Crystal, Symmetry, System, Method, Remark, Result
CdZn5S3Se3, Cm, "Al substituting for Zn (site 3 of 5), 1 in 15", r²SCAN+D4, -, substitution energy E_sub 1.2 eV
HgS (001) surface, P42/mnm, 12.5 Å film, HSE06, doubtful: it includes the strain energy of another functional's geometry, E_surf 0.3 J/m²
TaSi, P213, "(001) surface, 7.5 Å film", r2SCAN, -, E_surf 2.3 J/m²
LaRhP, I41md, -, HSEsol+SOC, -, density of states N(E) averaged over approximately E_F ± 0.2 eV 0.408 states/eV per atom
ScPt6Zn, P4/mmm, -, r²SCAN+SOC, -, density of states N(E) averaged over approximately E_F ± 0.4 eV 0.657 states/eV per atom
ZrPtIn5, P4/mmm, -, HSE06, -, density of states N(E) averaged over approximately E_F ± 0.4 eV 0.370 states/eV per atom
ZrTi3Nb3 (010) surface, P21/m, 11.8 Å film, PBEsol, -, electron work function 4.5 eV
Sc4AsSb3, Cmmm, "Se_Sb (site 2 of 2), 1 in 12", SG4, -, density of states N(E) averaged over approximately E_F ± 0.4 eV 0.238 states/eV per atom
1T-SiTe2, P-3m1, "Nb_Si, 1 in 18", r2SCAN, doubtful: it includes the strain energy of another functional's geometry, substitution energy E_sub -1.1 eV
AgZnPO4 (100) surface, I-4, 12.8 Å film, SevenNet-0 (machine-learned potential), -, E_surf 0.5 J/m²
MnP-type WP (010) surface, Pnma, 9.7 Å film, r²SCAN+SOC, doubtful: it includes the strain energy of another functional's geometry, E_surf 2.1 J/m²
K2AcBiSe4, P2/m, -, HISS, -, calculated width of the largest electronic gap close to E_F 2.516 eV; calculated energy gap between occupied and unoccupied states 2.516 eV
NiSnSb (0001) surface, R-3m, 14.1 Å film, HSE06, -, density of states N(E) averaged over approximately E_F ± 0.2 eV 0.456 states/eV per atom
TiPdP, -, "(001) film, about 11 Å thick (on the ordered crystal's own axes), with V for the outermost Ti", SOGGA, -, electron work function 4.3 eV
Mn3IrSi, P213, "(110) surface, 8.8 Å film", HSE06, doubtful: it includes the strain energy of another functional's geometry, E_surf 1.9 J/m²
In3Se2S2, R3m, "neutral In_i, 28-atom cell, from the pure elements", vdW-DF2, doubtful: it includes the strain energy of another functional's geometry, ΔE_f 0.1 eV
InGaAsSb (11-20) surface, P3m1, 8.6 Å film, r2SCAN, -, electron affinity (EA) 3.8 eV
Ta3Nb4Rh, P4/mmm, "(110) surface, 9.2 Å film", r2SCAN, -, E_surf 2.4 J/m²
TiW2MoAl12, Pmm2, "neutral O_i, 32-atom cell", r2SCAN, -, density of states N(E) averaged over approximately E_F ± 0.4 eV 0.298 states/eV per atom
SnGe7Si4, Pm, -, HSE06, -, calculated width of the largest electronic gap close to E_F 0.666 eV; calculated energy gap between occupied and unoccupied states 0.666 eV
LiSbF6, R-3, -, GW (G0W0 from r²SCAN), -, calculated width of the largest electronic gap close to E_F 10.28 eV; calculated energy gap between occupied and unoccupied states 10.28 eV
Ta3Mo, Immm, "(010) surface, 9.2 Å film", HSE06, -, calculated band gap 0.0 eV
thortveitite-type Lu2Si2O7, -, "Cd_Lu, 1 in 6", vdW-DF-cx, doubtful: it includes the strain energy of another functional's geometry, substitution energy E_sub 8.5 eV
Sr2RuH6 (110) surface, Fm-3m, 10.6 Å film, TPSS, doubtful: it includes the strain energy of another functional's geometry, E_surf 0.7 J/m²